PET-OMat-S (machine-learned potential) gives Ni4Si3Ge [Pm] a volume of 12.5 Å³ per atom. DFT-LDA gives ScGeSe2I [I-4m2] (under biaxial strain of -2.4% in the (001) plane) a volume of 27.9 Å³ per atom. PET-OMAD-S (machine-learned potential) predicts that CuIr [P-6m2] (remark: without LO-TO splitting) has a highest zone-center phonon of 246 cm⁻¹. DFT-LDA predicts that WZrS3Se [P3m1] (under biaxial strain of +2.4% in the (0001) plane) has a calculated band gap of 0.00 eV. DFT (PBE) predicts that LaLuAl2O6 [R32] ((0001) biaxial strain, ε_∥ = +3%, ε_⊥ = 0) (remark: doubtful) has an energy relative to the unstrained cell of 26.89 meV/atom. MACE-MPA-0 (machine-learned potential) predicts that CoNi3SiGe3 [Pm] has a formation energy of -0.35 eV per atom. LAK gives W2NbC3 [Immm] a density of states within about 0.2 eV of the Fermi level of 0.424 states/eV per atom. DFT (PBEsol) predicts that MgZn5O6 [P3m1] (-1.5% uniaxial strain along [1-100]) has a lattice constant a of 3.216 Å, a lattice constant c of 15.65 Å, a density of 5.240 g/cm³, a mean distance to the nearest neighbour of 1.970 Å, a shortest distance from O to its first shell of neighbours of 1.956 Å and a longest distance from O to its first shell of neighbours of 1.981 Å.